Simulation summary

At the r2SCAN+U level, Ti₁₁PdO₂₄ (Pmmm) shows a bulk modulus of 234 GPa.
At the r²SCAN level, a (112) slab of Ga₂La₄O (I4/mmm) shows a surface energy of 0.80 J/m².
At the r²SCAN level, a (001) slab of CuNi₁₁B₁₂ (Cm) (nonmagnetic calculation) shows a surface energy of 1.72 J/m².
According to PBEsol against the same mixture relaxed again, K₂B₃C₁₃ (P6/mmm) (compare: mixture) has an energy in PBEsol above the mixture of its competing phases of 47 meV per atom.